Crystal, measured, Theory, Remark, Result
"cubic Ge(110)/cubic Si(110) stack, coincidence cell 3", "the interface of Si with Ge: valence band offset = 0.81 eV (Ge's edge is the higher, strained Ge on (001) Si)", r2SCAN+rVV10 with dielectric-dependent hybrid r2SCAN band edges, -, VBO (Ge − Si) 0.84 eV
tetragonal Ba2SnO4(001)/orthorhombic KAuO2(010) stack, -, r2SCAN+rVV10 with HSE06 band edges, -, VBO (Ba2SnO4 − KAuO2) -0.43 eV; CBO (Ba2SnO4 − KAuO2) 1.09 eV
"cubic CdS(110)/tetragonal InGaAs2(100) [zincblende (110)] stack, coincidence cell 3", -, hybrid DFT (HSE06), this method missed its lab check, VBO (CdS − InGaAs2) -1.55 eV; CBO (CdS − InGaAs2) -0.03 eV
Pnna GeAsSe(001) on Ia-3 Y2O3(110), -, r2SCAN+rVV10 with HSE06 band edges, -, VBO (GeAsSe − Y2O3) 0.44 eV; CBO (GeAsSe − Y2O3) -2.97 eV
"chalcopyrite AgAlTe2(103)/chalcopyrite AgGaTe2(103) stack, coincidence cell 3", -, r2SCAN+rVV10 with HSE06 band edges, not checked against measurements, VBO (AgAlTe2 − AgGaTe2) -0.30 eV; CBO (AgAlTe2 − AgGaTe2) 0.60 eV
B1 LiF(100)/hexagonal CdS(10-10) stack, -, r2SCAN+rVV10 with HSE06 band edges, -, VBO (LiF − CdS) -3.65 eV; CBO (LiF − CdS) 6.00 eV
cubic CuI(110)/cubic GaSb(110) stack, -, r2SCAN+rVV10, not checked against measurements, VBO (CuI − GaSb) -0.23 eV; CBO (CuI − GaSb) 1.01 eV
cubic SrTiO3(100)/tetragonal SmSF(001) stack, -, r2SCAN+rVV10 with HSE06 band edges, 4f levels left out, VBO (SrTiO3 − SmSF) 0.43 eV; CBO (SrTiO3 − SmSF) 1.73 eV
"I-42d CuAlSe2(110) on P-4m2 AlGaAs2(112) [zincblende (110)], fit 3", -, hybrid DFT (HSE06), not checked against measurements, VBO (CuAlSe2 − AlGaAs2) -0.39 eV; CBO (CuAlSe2 − AlGaAs2) 0.15 eV
cubic Mg2Si(111)/orthorhombic Sb2S3(100) stack, -, r2SCAN+rVV10 with HSE06 band edges, -, VBO (Mg2Si − Sb2S3) 1.46 eV; CBO (Mg2Si − Sb2S3) 0.21 eV
cubic BaS(100)/high-temperature hexagonal BaAl2O4(0001) stack, -, r2SCAN+rVV10 with HSE06 band edges, -, VBO (BaS − BaAl2O4) 1.49 eV; CBO (BaS − BaAl2O4) -1.08 eV
tetragonal MgAs4(100)/cubic Cu3NbS4(110) stack, -, r2SCAN+rVV10 with HSE06 band edges, -, VBO (MgAs4 − Cu3NbS4) 0.41 eV; CBO (MgAs4 − Cu3NbS4) -0.76 eV
trigonal HfS2(0001)/layered LiNbO2(0001) stack, -, r2SCAN+rVV10 with HSE06 band edges, -, VBO (HfS2 − LiNbO2) -1.77 eV; CBO (HfS2 − LiNbO2) -2.29 eV
F-43m SiC(110) on Pnma YScO3(100), -, r2SCAN+rVV10 with HSE06 band edges, -, VBO (SiC − YScO3) 2.69 eV; CBO (SiC − YScO3) -1.39 eV
cubic GaAs(110)/tetragonal InGaAs2(100) [zincblende (110)] stack, -, hybrid DFT (HSE06), not checked against measurements, VBO (GaAs − InGaAs2) -0.15 eV; CBO (GaAs − InGaAs2) 0.60 eV
cubic AlP(110)/cubic CsPbF3(110) stack, -, r2SCAN+rVV10 with HSE06 band edges, -, VBO (AlP − CsPbF3) 0.68 eV
orthorhombic Ag2GeO3(001)/monoclinic TiS3(10-1) stack, -, r2SCAN+rVV10 with HSE06 band edges, -, VBO (Ag2GeO3 − TiS3) -0.51 eV; CBO (Ag2GeO3 − TiS3) -0.36 eV
orthorhombic perovskite BaTiO3(010)/rhombohedral KTbS2(10-14) stack, -, r2SCAN+rVV10 with HSE06 band edges, 4f levels left out, VBO (BaTiO3 − KTbS2) -2.07 eV; CBO (BaTiO3 − KTbS2) -1.69 eV
cubic InAs(111)A/orthorhombic MgB4(100) stack, -, r2SCAN+rVV10 with HSE06 band edges, -, VBO (InAs − MgB4) -1.10 eV; CBO (InAs − MgB4) -1.48 eV
"tetragonal ZnGeAs2(100)/cubic Si(100) stack, coincidence cell 2", -, r2SCAN+rVV10 with dielectric-dependent hybrid r2SCAN band edges, this method missed its lab check, VBO (ZnGeAs2 − Si) 0.30 eV; CBO (ZnGeAs2 − Si) 0.17 eV
cubic LaAlO3(110)/orthorhombic Sb2S3(101) stack, -, r2SCAN+rVV10 with HSE06 band edges, -, VBO (LaAlO3 − Sb2S3) -1.66 eV; CBO (LaAlO3 − Sb2S3) 1.42 eV
tetragonal BaAl2Te4(100)/cubic SrSe(100) stack, -, r2SCAN+rVV10 with HSE06 band edges, -, VBO (BaAl2Te4 − SrSe) -0.36 eV; CBO (BaAl2Te4 − SrSe) -1.29 eV
tetragonal AlInP2(100) [zincblende (110)]/α-GaF3(10-14) stack, -, r2SCAN+rVV10 with HSE06 band edges, -, VBO (AlInP2 − GaF3) 5.71 eV; CBO (AlInP2 − GaF3) 0.14 eV
cubic ZnS(110)/cubic BaS(100) stack, -, r2SCAN+rVV10 with HSE06 band edges, -, VBO (ZnS − BaS) -0.26 eV; CBO (ZnS − BaS) 0.08 eV